{"formula": "tetragonal HfScN₂", "sg": "P4/mmm", "xc": "r²SCAN", "ΔEf [eV atom⁻¹]": -2.12}
{"formula": "tetragonal Ti₈Si", "sg": "I4/mmm", "xc": "HSE", "remark": "doubtful: it includes the strain energy of another functional's geometry", "ΔEf [eV atom⁻¹]": -0.15}
{"formula": "Bi2PoSe2", "sg": "R3m", "xc": "PET-MAD-S 1.6+D3(BJ) (machine-learned potential)", "ΔEf [eV atom⁻¹]": -0.36}
{"formula": "tetragonal GaNa₃I₄", "sg": "I4/mmm", "xc": "MACE-MPA-0 (machine-learned potential)", "ΔEf [eV atom⁻¹]": -1.17}
{"formula": "monoclinic Ag₂F₅", "sg": "C2/c", "xc": "GGA-PBEsol", "ΔEf [eV atom⁻¹]": -1.04}
{"formula": "orthorhombic ZrCuTlSe₃", "sg": "Cmcm", "xc": "MACE-MPA-0 (machine-learned potential)", "ΔEf [eV atom⁻¹]": -0.88}
{"formula": "InGa2BAs4", "sg": "Cm", "xc": "MACE-MPA-0 (machine-learned potential)", "ΔEf [eV atom⁻¹]": -0.07}
{"formula": "trigonal MnSbTe", "sg": "P3m1", "xc": "DFT-LDA", "remark": "doubtful: it includes the strain energy of another functional's geometry", "ΔEf [eV atom⁻¹]": 0.14}